DFT results

Compound, Space group, Theory, Clamped-ion dielectric permittivity ε(∞), Ionic part of the relative permittivity, Index of refraction (n), Birefringence magnitude, Below-bandgap Fresnel reflectance, High-frequency polarizability α∞ [Å³ per formula unit], lab value
S (sulphur), "P3221, trigonal", r2SCAN and r2SCAN+rVV10, 5.49, 0.06, 2.34, 0.895, 0.161, 3.41, "S (amorphous): refractive index 2.02 (at 589 nm); S (rhombic, Fddd): size of the birefringence 0.29 (at 589 nm)"
Ca3SnSe4, P4/mmm, r2SCAN and r2SCAN+rVV10, 10.9, 91.0, 3.30, 1.042, 0.286, 38.3, -